Computed values

| compound | symmetry | case | measured | theory | remark | result |
|---|---|---|---|---|---|---|
| (10-10) Ga3Ta surface | P6/mmm | - | - | DFT (r2SCAN) | - | surface formation energy 0.92 J m⁻² |
| (210) CuYI4 surface | P4/nbm | - | - | r²SCAN+D4 | - | surface formation energy 0.15 J m⁻² |
| BaCu4Al | Cmmm | - | - | DFT (r2SCAN) | - | mean atomic volume 17.6 Å³/atom |
| ScSe2 | P-3m1 | - | - | r²SCAN+rVV10 | - | magnetic moment 0.00 μB per atom |
| Co2MnV | Fm-3m | - | - | DFT (r2SCAN) | - | average energy of a set of vacancies 2.28 eV |
| Zr2HfMgN4 | P4/mmm | temperature: 1600 | - | PET-MAD, by classical dynamics at 300 K | - | linear expansion coefficient α at 300 K from uMLIP molecular dynamics 9.4 ppm/°C |
| (01-13) Zr2RbS3 surface | P-3m1 | - | - | DFT (r2SCAN) | - | surface formation energy 0.54 J m⁻² |
| In2GeTe6 | C2/c | - | - | r²SCANh | - | magnetic moment 0.00 μB per atom |
| Cs5Rb10Cu15SbO40As9 | Cm | - | - | DFT (r2SCAN) | - | formation enthalpy -1.37 eV/atom |
| V2O5 | C2/m | - | V2O5 (orthorhombic, Pmmn): density = 3.352 g/cm³ (298 K) | r²SCAN+D4 | - | ρ_calc 3.46 g/cc; decomposition energy (negative if stable) 15 meV per atom |
| Mg7Ca8Ba8SiP16 | Pm | - | - | LAK | the magnetic order is undecided | magnetic moment 0.02 μB per atom |
| Pt6Mn5Sb5 | I-4 | elements: metals | - | DFT (r2SCAN) | - | lowest antisite pair formation energy 0.52 eV |